Calculated properties

At the MACE-MPA-0 (machine-learned potential) level, Ni₂GeSi (space group Pmm2) (remark: without LO-TO splitting) shows a highest zone-center phonon of 323 cm-1.

According to DFT (PBEsol), InGa₄ (space group P4/nbm) (remark: without LO-TO splitting) has a highest zone-center phonon of 179 cm-1.

At the DFT (PBE) level, Pb₃S₂Se (space group P-3m1) (remark: without LO-TO splitting) shows a highest zone-center phonon of 223 cm-1.

At the MACE-MPA-0+D3(BJ) (machine-learned potential) level, Ga₂TeSe (space group Cm) (remark: without LO-TO splitting) shows a highest zone-center phonon of 268 cm-1.

At the MACE-MPA-0 (machine-learned potential) level, TiNiGe2 (space group Pmn21) (remark: without LO-TO splitting) shows a highest zone-center phonon of 246 cm-1.

According to PET-OMat-S (machine-learned potential), TaNbAl₆ (space group C2/m) (remark: without LO-TO splitting) has a highest zone-center phonon of 350 cm-1.

According to PET-OMat-S (machine-learned potential), KLaAl₈ (space group C2/m) (remark: without LO-TO splitting) has a highest zone-center phonon of 365 cm-1.

According to PET-OMat-S (machine-learned potential), HfTiNbN₃ (space group Imm2) (remark: without LO-TO splitting) has a highest zone-center phonon of 589 cm-1.

At the PET-OMat-S (machine-learned potential) level, Zn₅Se₄Te (space group R3m) (remark: without LO-TO splitting) shows a highest zone-center phonon of 227 cm-1.

According to PET-OMat-S (machine-learned potential), Co₅Pt (space group P2/m) (remark: without LO-TO splitting) has a highest zone-center phonon of 267 cm-1.

At the DFT (PBEsol) level, NbVCO (space group R3m) (remark: without LO-TO splitting) shows a highest zone-center phonon of 748 cm-1.

At the PET-MAD-S 1.6 (machine-learned potential) level, Nb₂BP (space group P6₃/mmc) (remark: without LO-TO splitting) shows a highest zone-center phonon of 598 cm-1.

At the MACE-MPA-0 (machine-learned potential) level, CoAuGe₂ (space group Pmn2₁) (remark: without LO-TO splitting) shows a highest zone-center phonon of 228 cm-1.

At the PBE+D3(BJ) level, InGaSeTe (space group P3m1) (remark: without LO-TO splitting) shows a highest zone-center phonon of 251 cm-1.

According to PBE+D3(BJ), Mo₃SeS₅ (space group Cm) (remark: without LO-TO splitting) has a highest zone-center phonon of 453 cm-1.

According to DFT (PBEsol), YVAl₆ (space group I4mm) (remark: without LO-TO splitting) has a highest zone-center phonon of 345 cm-1.